1. gaseous AuMe3, name: trimethylgold: binary-encounter-Bethe (BEB) theory on Hartree-Fock orbitals with an ωB97M-V threshold (remark: not checked against measurements; Hartree-Fock's electronic state may differ from DFT's) rate coefficient for ionization by electron impact (Maxwell–Boltzmann distribution, k_BT_e = 2 eV) 4.1e-16 m³/s, rate coefficient for ionization by electron impact (Maxwell–Boltzmann distribution, k_BT_e = 3 eV) 3e-15 m³/s, rate coefficient for ionization by electron impact (Maxwell–Boltzmann distribution, k_BT_e = 5 eV) 1.9e-14 m³/s, rate coefficient for ionization by electron impact (Maxwell–Boltzmann distribution, k_BT_e = 10 eV) 9.9e-14 m³/s
2. InGaZnO4 with an amorphous structure, O atom (bonded to 1 In, 1 Ga and 2 Zn; 2.98 Å from the defect) at an O vacancy holding one H (charge -1; as H on metal; the missing O was bonded to 1 In and 3 Zn; nearest metals Zn at 1.7 Å, Zn at 1.9 Å, Zn at 2.6 Å, In at 3.1 Å and Ga at 3.3 Å): r2SCAN (remark: not checked against measurements; a learned potential made the glass; metals trap two of the electrons, and in HSE06 such forms are almost never as stable as charge +1; without the cell's charged background, about 0.2 eV higher per unit of positive charge; with the core hole its sign may differ) initial-state oxygen 1s core-electron binding energy minus its mean value in the film without defects 0.34 eV, defect-induced initial-state shift in the O 1s binding energy of the same atom 0.18 eV
3. β-Ga2O3 (201) twin boundary: r2SCAN (remark: not checked against measurements; may depend on the cell's size) work of separation W_sep to relaxed, clean crystal surfaces 2.16 J/m2
4. amorphous indium-gallium oxide (3:1 In:Ga), O atom (bonded to 3 In; 3.92 Å from the defect) at interstitial H (charge +1; as a hydroxyl; nearest metals In at 2.4 Å, Ga at 2.7 Å, In at 2.7 Å, In at 2.8 Å and In at 2.9 Å): r2SCAN (remark: such values missed their lab check; a learned potential made the glass) C_Q(¹⁷O) 4.08 MHz, EFG asymmetry parameter η 0.74